{"formula": "Fe3Pd", "sg": "Cmmm, #65", "xc": "LAK", "N(E) within ~0.2 eV of E_F [states/eV per atom]": 0.725, "Fermi-surface average of v_F [10⁵ m/s]": 3.575, "spin polarisation in the vicinity of the Fermi level [%]": -65.65, "max. atomic spin moment m_s [μB]": 3.017}
{"formula": "SnNiAg2", "sg": "Fm-3m, #225", "case": "using the Cu2NiSn cell parameters", "xc": "DFT (PBE)", "N(E) within ~0.2 eV of E_F [states/eV per atom]": 0.389, "Fermi-surface average of v_F [10⁵ m/s]": 8.416, "max. atomic spin moment m_s [μB]": 0.000}